{"compound": "a-In–Ga–Zn–O with cation ratio In:Ga:Zn = 3:2:1", "system": "In atom (neighbours O at 2.09, 2.18, 2.22, 2.22, 2.22 and 2.41 Å; nearest metal Ga at 3.26 Å; 6.27 Å from the defect) at an O vacancy holding one H (charge 0; as H on metal; the missing O was bonded to 1 In, 1 Ga and 1 Zn; nearest metals Zn at 1.9 Å, Ga at 1.9 Å, In at 2.2 Å, Ga at 3.3 Å and Ga at 3.8 Å)", "method": "LAK on r²SCAN geometries", "remark": "not checked against measurements; a learned potential made the glass; the isotropic part lacks core polarization; this form is never the stable one in HSE06", "isotropic ¹¹⁵In hyperfine coupling [MHz]": 89.0, "principal ¹¹⁵In hyperfine value (smallest in size) [MHz]": 86.0, "principal ¹¹⁵In hyperfine value (middle in size) [MHz]": 86.0, "principal ¹¹⁵In hyperfine value (largest in size) [MHz]": 96.0}